DFT results

formula; space group; system; experimental value; method; result
MoO6SiSr; P-1; -; -; r2SCAN; "density 3.66 g/cm³; energy above competing phases 72 meV/atom; cohesive energy 6.02 eV/atom"
cesium cobalt oxide CsCo2O4; I-4; -; -; r2SCAN+U; "density 3.83 g/cm³; energy above competing phases 140 meV/atom"
niobium vanadium oxide Nb2VO5; Cc; -; -; r2SCAN+U; "density 5.62 g/cm³; energy above competing phases 57 meV/atom"
ilmenite-type CdO3Sn; -; -; CdO3Sn (perovskite type, Pnma): density 7.615 g/cm³ (X-ray cell volume); r2SCAN; "density 7.13 g/cm³; energy above competing phases 1 meV/atom; cohesive energy 4.21 eV/atom"
lanthanum aluminum telluride LaAl3Te6; P6_422; -; -; r2SCAN+rVV10; "density 4.88 g/cm³; energy above competing phases 46 meV/atom; cohesive energy 3.87 eV/atom"
ZrFe2Cu intermetallic; Cmcm; -; -; r2SCAN; "density 7.59 g/cm³; energy above competing phases 210 meV/atom; cohesive energy 4.69 eV/atom; states at Fermi level 0.81 per eV per atom"
zirconium silver arsenide Zr2Ag9As5; P2_1/m; spin polarisation off; -; r2SCAN+rVV10; "density 8.78 g/cm³; cohesive energy 3.78 eV/atom; states at Fermi level 0.215 per eV per atom"
indium carbide In4C; P-3; -; -; r2SCAN; "density 6.74 g/cm³; cohesive energy 3.42 eV/atom; states at Fermi level 0.36 per eV per atom"
SrIn2SnN4; R3m; -; -; r2SCAN; "density 6.80 g/cm³; cohesive energy 3.86 eV/atom"
NaSbF6; R-3; -; -; r2SCAN; "density 3.55 g/cm³; energy above competing phases -193 meV/atom; cohesive energy 3.84 eV/atom"
BrO6P2Pm; P4_32_12; -; -; r2SCAN; "density 3.54 g/cm³; energy above competing phases 9 meV/atom"
tantalum tungsten telluride TaWTe5; C2/m; spin polarisation off; -; r2SCAN+rVV10; "density 8.84 g/cm³; cohesive energy 4.40 eV/atom; states at Fermi level 0.351 per eV per atom"
MgWAg2 intermetallic; Pmma; -; -; r2SCAN; "density 10.28 g/cm³; energy above competing phases 75 meV/atom; cohesive energy 3.90 eV/atom; states at Fermi level 0.32 per eV per atom"
C2CoNa3O7; P1; -; -; r2SCAN+U; density 2.55 g/cm³
protactinium chromium silicide Pa2CrSi2; Immm; -; -; r2SCAN; "density 9.81 g/cm³; energy above competing phases -5 meV/atom; cohesive energy 5.53 eV/atom; states at Fermi level 1.13 per eV per atom"
NdNi2SbO6; P-1; -; -; r2SCAN+U+rVV10; "density 6.77 g/cm³; energy above competing phases 80 meV/atom"
PtHg3 intermetallic; Cmmm; -; -; r2SCAN; "density 14.16 g/cm³; cohesive energy 1.80 eV/atom; states at Fermi level 0.322 per eV per atom"
titanium manganese nickel germanide Ti2MnNiGe2; P2_1/m; -; -; r2SCAN+rVV10; "density 6.90 g/cm³; cohesive energy 5.02 eV/atom; states at Fermi level 0.453 per eV per atom"
barium iridium sulfide BaIr2S4; P2_1/m; spin polarisation off; -; r2SCAN; "density 6.84 g/cm³; cohesive energy 5.05 eV/atom"
3R-AgNiO2; -; -; -; r2SCAN; "density 7.29 g/cm³; energy above competing phases -43 meV/atom; cohesive energy 4.11 eV/atom; states at Fermi level 0.41 per eV per atom"
GeO2Sr; P1; -; -; r2SCAN; "density 4.82 g/cm³; energy above competing phases 103 meV/atom; cohesive energy 5.14 eV/atom"
NbPdZn2 intermetallic; P4mm; -; -; r2SCAN; "density 9.13 g/cm³; energy above competing phases 69 meV/atom; cohesive energy 3.69 eV/atom; states at Fermi level 0.41 per eV per atom"
cerium europium erbium nitride Ce3EuErN5; P-3m1; -; -; r2SCAN; "density 8.49 g/cm³; energy above competing phases 18 meV/atom; states at Fermi level 0.62 per eV per atom"
S4Si3; C2; -; -; r2SCAN+rVV10; "density 2.33 g/cm³; energy above competing phases 33 meV/atom; cohesive energy 4.43 eV/atom"
Ge3N4Y2; P-4m2; -; -; r2SCAN; "density 5.54 g/cm³; energy above competing phases 173 meV/atom; cohesive energy 5.10 eV/atom; states at Fermi level 0.09 per eV per atom"
L10-ordered GaMn; -; -; -; r2SCAN; "density 7.33 g/cm³; energy above competing phases -50 meV/atom; cohesive energy 3.27 eV/atom; states at Fermi level 0.33 per eV per atom"
CdMn2UO6; Ibca; -; -; r2SCAN+U; "density 6.90 g/cm³; energy above competing phases 34 meV/atom"
MnPd4H; Cmmm; -; -; r2SCAN; "density 10.36 g/cm³; energy above competing phases 5 meV/atom; cohesive energy 3.94 eV/atom; states at Fermi level 0.52 per eV per atom"
YGaTeO6; Pc; -; -; r2SCAN; "density 5.90 g/cm³; cohesive energy 4.99 eV/atom"
titanium tin oxide Ti2SnO4; P2_1; -; -; r2SCAN+U+rVV10; "density 5.05 g/cm³; energy above competing phases 49 meV/atom; states at Fermi level 0.13 per eV per atom"
iron molybdenum oxide Fe3MoO6; R3; -; -; r2SCAN+U; "density 5.62 g/cm³; energy above competing phases 20 meV/atom"
molybdenum oxide Mo2O3; Pbcn; -; -; r2SCAN+U; "density 6.86 g/cm³; energy above competing phases 20 meV/atom"